First-principles data

We ran PBEsol on r2SCAN geometries on Sb on Zr's site in amorphous Ru50Zr50 (mean over sites) (remark: the same calculation in r2SCAN missed its lab check; a learned potential made the glass; only 1 site gave a value; sites were chosen for an easy hop of the host's atom) and found that its Q − Q$_{self}$ for the vacancy hop, with Zr as the self-diffusing atom (barrier difference less binding) is -0.30 eV.